PdSbSe (P2_13) / PBEsol with spin–orbit coupling / intrinsic resistivity at 300 K: 39.0 uOhm cm